Simulation summary

cyclo[C(CHCH<sub>3</sub>)CHCHCHCH]_ad + O_ad → cyclo[C(CHCH<sub>2</sub>)CHCHCHCH]_ad + OH_ad on the (111) surface of Ni was studied in r2SCAN+rVV10//rev-vdW-DF2 (remark: not checked against measurements), where its reaction energy with each species adsorbed separately equals -0.34 eV.

A surface Co atom (bonded to 9 Co, and to O of the adsorbate; 0.1 Å above the adsorbate-free surface's top heavy atom; one of 3 alike) beside reacted MoO2Cl2 (split into ClMoO2 (on Co) and Cl (on Co)) on adsorbate-free Co(0001) (at a coverage of 1.19/nm²) was studied in r2SCAN ΔSCF on r2SCAN+rVV10 geometries (remark: its lab check passed, but had no case like this; other products may be lower; about the mean of a spin-split line), where its ΔE<sub>B</sub>(Co 2p3/2) relative to the substrate line equals -0.15 eV, its ΔBE_initial(Co 2p3/2) vs. substrate peak equals -0.15 eV and its final-state term of ΔE<sub>B</sub>(Co 2p3/2) relative to the substrate peak equals 0.00 eV.

Within GGA-PBEsol, the band of the torsion of OH bonded to Si (the lower in wavenumber of 2 such; one mode per cell) at the reacting site after the step O-H* + HfCl4 → O-HfCl3* + HCl on a-SiO<sub>2</sub> with 4.1 surface OH sites per nm² (lateral cell size 1.5 nm²) (remark: not checked against measurements; one small patch, and a learned potential made the glass; the product may have lower forms; less sure, as it couples to atoms that were held) is found to have an integrated IR absorption intensity per cell, polarised along the surface normal of 0.4 km/mol.

Within DD-r2SCAN, P on Si's site next to interstitial H in beta-Si3N4 (P63/m) (net spin 1 μB at charge +1 and 0 μB at charge 0) (remark: it has rearranged away from the named sites; one charge is never the lowest (negative U); such values missed their lab check) is found to have a Franck–Condon relaxation energy in charge state +1 after a vertical transition from charge state 0 of 1.20 eV, a S<sub>HR</sub> in charge state +1, from the geometry of charge state 0 of 19, a 1D effective phonon energy ħΩ, charge +1, +1/0 CCD of 58 meV, a Franck–Condon relaxation energy in charge state 0 after a vertical transition from charge state +1 of 1.49 eV, a S<sub>HR</sub> in charge state 0, from the geometry of charge state +1 of 21 and a 1D effective phonon energy ħΩ, charge 0, +1/0 CCD of 64 meV.

Within optB88-vdW//rev-vdW-DF2, CCN adsorbed on the Ir(111) surface (remark: the same calculation in rev-vdW-DF2 missed its lab check) is found to have a ΔE<sub>f</sub> (vs. CH<sub>4</sub>(g), NH<sub>3</sub>(g), H<sub>2</sub>(g)) of 3.55 eV.

Within ωB97M(2)//PBE0-D3(BJ), the gas-phase reaction TiBr4 + SiH4 → TiHBr3 + SiH3Br (remark: not checked against measurements) is found to have a one-step enthalpic barrier at 298 K, measured from the isolated reactants of 128.8 kJ mol⁻¹.

gaseous AlCl2(SH) (name: dichloro(sulfanyl)aluminium) was studied in ωB97M-V//ωB97X-D3(BJ), where its Al 3s character of the excess-electron orbital in the relaxed anion equals 35 %, its Al 3p character of the excess-electron orbital in the relaxed anion equals 28 %, its Cl 3p character of the excess-electron orbital in the relaxed anion equals 14 %, its S 3p character of the excess-electron orbital in the relaxed anion equals 12 %, its residual weight of the relaxed anion's extra-electron orbital after projecting out the occupied free-atom shells equals 10 % and its r<sub>rms</sub> of the extra electron's orbital in the relaxed anion equals 2.1 angstrom.

Within RPBE//rev-vdW-DF2, HI_ads → H_ads + I_ads on TiN(100), N/Ti-terminated (remark: the saddle is mainly another motion than the bond's breaking) is found to have an activation barrier relative to the adsorbed reactant of 0.04 eV and a transition-state level on the energy profile, with the gas-phase reactant as zero of 0.11 eV.

Within RPBE//rev-vdW-DF2, the reaction cyclo[C(CCH)CHCHCHCH]* → cyclo[C(C)CHCHCHCH]* + CH* on Mo(110) is found to have an activation barrier relative to the adsorbed reactant of 1.15 eV.

SiH<sub>3</sub>Cl(ads) → SiH<sub>3</sub>(ads) + Cl(ads) on CoSi<sub>2</sub>(110) with mixed Co/Si termination was studied in optB88-vdW//rev-vdW-DF2 (remark: the same calculation in rev-vdW-DF2 missed its lab check; it probably has a faster way to split), where its activation barrier relative to the adsorbed reactant equals 0.56 eV and its transition-state level on the energy profile, with the gas-phase reactant as zero equals 0.07 eV.

Within HSE, Ni on Si's site in 4H-SiC (P63mc) (4H polytype, charge -2, spin 1, on the hexagonal site of Si, about C3v symmetry, nucleus: C with 4 Si at 1.87 to 1.90 Å, 4.77 Å from the atom with the most spin, mean of 6 alike) is found to have a smallest-magnitude principal value of the ¹³C hyperfine tensor of 3.25 MHz, a ¹³C hyperfine principal value A<sub>2</sub> (intermediate in magnitude) of 3.28 MHz, a largest-magnitude principal component of the carbon-13 HFC tensor of 5.44 MHz and a part of the ¹³C hyperfine constant a<sub>iso</sub> due to core-electron spin polarization of -0.57 MHz.

the vapor-phase ligand metathesis of TiBr<sub>4</sub> with SiH<sub>2</sub>I<sub>2</sub> giving TiBr<sub>3</sub>I and SiH<sub>2</sub>BrI was studied in ωB97X-D3(BJ), where its 298 K reaction entropy at 1 bar equals 15.9 J/(mol K) and its ZPE contribution to the enthalpy of reaction equals 0.4 kJ mol⁻¹.

Within harmonic transition-state theory on optB88-vdW//rev-vdW-DF2, the reaction RhCl3* + Si* → RhCl2* + SiCl* on Rh(111) (remark: the same calculation in rev-vdW-DF2 missed its lab check on barriers; the barrier may be too low, as DFT didn't follow the whole path) is found to have a log10 of the forward rate constant in s⁻¹ at 200 °C, per site at unit coverages of 9.6, a log10 of the forward rate constant in s⁻¹ at 300 °C, per site at unit coverages of 10.0, a log10 of the forward rate constant in s⁻¹ at 400 °C, per site at unit coverages of 10.3 and a log10 of the reverse reaction rate per site in s⁻¹ at unit coverages and 300 °C of 7.1.

An O atom (neighbours Zn at 1.89 Å (which has 4 O), In at 2.04 Å (6 O), In at 2.04 Å (5 O)) in a-InGaZnO<sub>4</sub> cooled at a rate of 3 × 10¹² K/s (non-defective cell, melt-quench realization 1, spectrum broadened by 1 eV, photon energies calibrated using the experimental ZnO peak) was studied in r2SCAN with a full core hole (remark: not checked against measurements; a learned potential made the glass), where its cross section at the 1st of 4 maxima in the O K-edge NEXAFS spectrum equals 0.80 Mb, its O K-edge absorption cross section at the 2nd of 4 peaks equals 0.86 Mb, its peak absorption cross section σ<sub>peak</sub> at the oxygen K edge (3rd peak out of 4) equals 0.74 Mb and its photoabsorption cross-section σ at O K-edge peak 4 of 4 equals 0.35 Mb.

Within r²SCAN, amorphous indium gallium oxide (In:Ga = 1:1 in atomic ratio) with interstitial hydrogen (charge state q = -1, hydroxyl with r(O–In) = 2.17, 2.29, 2.31 Å and r(H···O) = 1.8 Å to the next O) (remark: a learned potential made the glass; this method's wavenumbers just missed their lab check) is found to have an O-H stretching frequency in the harmonic approximation of 3437 1/cm, a length of the O–H bond of 0.979 angstrom and a net atomic charge of H from Bader analysis of 0.59 e.

the gas-phase dissociative electron attachment e⁻ + SiCl(NH2) → Si(NH2) + Cl⁻ was studied in ωB97M-V//ωB97X-D3(BJ) (remark: not checked against measurements), where its thermochemical threshold at 0 K equals 1.02 eV.

Within RPBE//r2SCAN+rVV10, the reaction Cl* + H* → HCl(g) (recombinative desorption) at neighbouring atoms of two dimers in one row (Si-Cl and Si-H) on otherwise clean Si(001)-2×1, calculated in a cell of four dimers (1.18 nm² slab cell) (remark: r2SCAN+rVV10 missed its lab check on barriers; no saddle was found) is found to have a forward activation energy of 2.04 eV.

Within rev-vdW-DF2//r2SCAN+rVV10, the reaction [C4H10O3P]H* + MoO2Cl2 → [C4H10O3P]MoOCl2(OH)* at a full inhibitor layer of butylphosphonic acid (bound by BuPO3H2 → PC4H10O3* + ½ H2; 5.7 per nm²) on clean ruthenium (0001) surface (lateral cell area: 1.57 nm²) (remark: not checked against measurements; a chelated product may be lower; a product has no bond to the surface, and might desorb; the reference layer relaxed to a lower form) is found to have a ΔE, separated reactants → adsorbed products of 0.08 eV.

Within transition-state theory on optB88-vdW//r2SCAN+rVV10, the reaction [C2H3O2]* + HfCl4 → Cl* + [C2H3O2]HfCl3 at a full inhibitor layer of acetic acid (bound by AcOH + OH* → C2H3O2* + H2O; 3.4 per nm²) on amorphous WO<sub>3</sub> with 4.1 OH/nm² (model of the native oxide on W) (1.46 nm² supercell, gas pressure 10 Pa) (remark: not checked against measurements; an unconfirmed saddle; one patch of a glass that a learned potential made; with estimated vibrations) is found to have a lg(r<sub>net</sub> / s⁻¹) per site, competing pathways excluded, T = 150 °C of -12.1, a lg(r<sub>net</sub> / s⁻¹) per site, competing pathways excluded, T = 250 °C of -8.3 and a lg(r<sub>net</sub> / s⁻¹) per site, competing pathways excluded, T = 350 °C of -7.1.

the aqueous cleavage of the Ge-H bond of GeH(GeH3)2-H (a cluster model of germanium) by HO2⁻ (keeping its O-O bond) (3 further explicit waters, etchant at 1 mol/L, an alternative to the lowest path found, direct path with no adduct) was studied in r2SCAN-D4/SMD//B3LYP-D4 (remark: this method missed its lab check; ωB97M-V's barriers for Ge and SiGe are far above those from measured etch rates), where its Gibbs free energy barrier at 25 °C (largest rise from the reactants or any preceding minimum) equals 119.0 kJ mol⁻¹.

Within r²SCAN, one N atom replacing one O atom in amorphous In-Ga oxide (In:Ga atomic ratio 2:1) (n-type limit (E<sub>F</sub> at the CBM), ½N<sub>2</sub> and ½O<sub>2</sub> reservoirs, O site with pre-defect bonds to In of 2.08, 2.14, 2.15 and 2.40 Å) (remark: a learned potential made the glass; not checked against measurements, and a related check on crystals missed; one site in one model) is found to have a ΔE<sub>f</sub> (charge +1) of 5.88 eV and a ΔE<sub>f</sub> (charge -1) of 4.44 eV.

Within RPBE, Si on Au's site in Au (Fm-3m) (remark: the same calculation in PBEsol missed its lab check) is found to have a triply degenerate eigenvalue of the elastic dipole tensor (> 0 for dilatation of the crystal) of -2.0 eV.

O<sub>i</sub> in ferroelectric orthorhombic HfO<sub>2</sub> (charge +1, spin 1/2, about C1 symmetry, nucleus: O with 1 O at 1.32 Å and 2 Hf at 2.14 to 2.19 Å, part of the defect and with the most spin) was studied in PBEsol on HSE06 geometries (remark: this charge is never the stable one; the electron may be partly the host's own), where its Fermi contact hyperfine coupling a<sub>iso</sub> of ¹⁷O equals -18.5 MHz, its A<sub>dip</sub>(¹⁷O) (A∥ = A<sub>iso</sub> + 2A_dip) equals -69.9 MHz and its net unpaired spin inside the atomic Voronoi polyhedron equals 0.394 electrons.

Within optB88-vdW//rev-vdW-DF2, Al(C<sub>2</sub>H<sub>5</sub>)<sub>3</sub>Cl* + TiCl<sub>3</sub>* -> Al(C<sub>2</sub>H<sub>5</sub>)<sub>2</sub>Cl* + Ti(C<sub>2</sub>H<sub>5</sub>)Cl<sub>3</sub>* on γ-TiAl(110) with Al termination (remark: the same calculation in rev-vdW-DF2 missed its lab check; the barrier may be too low, as DFT didn't follow the whole path) is found to have an E<sub>TS</sub> − E<sub>IS</sub>, with the reactants adsorbed separately as the initial state of 0.34 eV.

Within PBE0-D3(BJ)//ωB97X-D3(BJ), the gas-phase dissociative ionization e⁻ + WH6 → WH5 + H⁺ + 2 e⁻ (remark: not checked against measurements) is found to have a thermochemical threshold at 0 K of 16.31 eV.

An O atom (bonded to 3 Zr at 2.07 to 2.21 Å; 5.8 Å into the amorphous ZrO2 from the interface) in a stack of amorphous ZrO<sub>2</sub>/amorphous Al<sub>2</sub>O<sub>3</sub> heterostructure was studied in PBEsol ΔSCF on HSE06 geometries (remark: atoms' shifts narrowly missed their lab check; one small model of the interface), where its core-level shift (CLS) of O 1s from its mean binding energy at interior sites of the amorphous ZrO<sub>2</sub> equals -0.04 eV, its initial-state shift ΔE<sub>B</sub> of the O 1s level relative to its mean in the interior of the amorphous ZrO<sub>2</sub> equals -0.04 eV and its core-hole screening contribution to the O 1s shift with respect to the average line in the interior of the amorphous ZrO<sub>2</sub> equals 0.00 eV.

rocksalt-structured Al<sub>0.83</sub>Sc<sub>0.17</sub>N with substitutional La at a cation fraction of 8.33% (unstressed, disorder represented by a single Al<sub>36</sub>Sc<sub>8</sub>La<sub>4</sub>N<sub>48</sub> quasirandom cell) was studied in r²SCAN (remark: not checked against measurements), where its a equals 4.301 angstrom.

the second transition state (TS2) in the mechanism by which HF cleaves the Ga–As bond of Ga(OH)<sub>2</sub>(H<sub>2</sub>O)-AsH<sub>2</sub> (a cluster representing GaAs) in water (3 further explicit waters, etchant at 1 mol/L, a path on which the metal first binds the new group; at this point: H transfer) was studied in ωB97M-V/SMD//B3LYP-D4, where its Ga–As(leaving group) Wiberg bond index equals 0.80, its net atomic charge of the gallium centre from intrinsic atomic orbitals equals 1.19 e and its leaving As atom charge (IAO) equals 0.13 e.

MoSi<sub>2</sub> (I4/mmm, tetragonal) (C11b phase, under uniaxial tensile stress along [111]) was studied in r²SCAN (remark: past the first instability in r2SCAN), where its volume change at 18.8% tensile strain equals 13.6 % and its volume change at 20% tensile strain equals 14.5 %.

Sn on W's site in WSi2 (I4/mmm) was studied in optB86b-vdW on r2SCAN geometries (remark: not checked against measurements; may not be converged with the cell's size), where its Sn impurity formation energy, referenced to bulk Sn and bulk W equals 5.87 eV.

the aqueous cleavage of the Si-C bond of Si(OH)F2-CH2SiH3 (a cluster model of SiC or SiCO) by acid hydrolysis with H3O⁺ (3 further explicit waters, etchant at 1 mol/L, associative path) was studied in LC-ωPBE-D3(BJ)/SMD//B3LYP-D4 (remark: this method missed its lab check; probably too high, as the hydronium must stay beside the bond), where its Gibbs free energy barrier at 25 °C (largest rise from the reactants or any preceding minimum) equals 187.2 kJ mol⁻¹ and its lg(k/s⁻¹) per bond from Eyring theory at 25 °C and c(etchant) = 1 mol/L equals -20.0.

Within LAK on r2SCAN geometries, the metal atom (of those within 4 Å) whose 1s level changes most at an O vacancy (charge +2) in amorphous In-Ga-Zn-O (In:Ga:Zn = 2:1:1) (remark: such values missed their lab check; a learned potential made the glass; some sites aren't minima in HSE06; most sites include a lasting rearrangement of the glass) is found to have a mean absolute ⁶⁷Zn NQCC (C_Q) across 9 sites where that atom is Zn of 32.2 MHz, a ⁶⁷Zn C_Q magnitude (min of 9 Zn sites) of 17.9 MHz, a max abs(C_Q) of ⁶⁷Zn over 9 sites where the atom is Zn of 61.5 MHz and a SD (1σ) of abs(C_Q) for ⁶⁷Zn over 9 Zn sites of 15.6 MHz.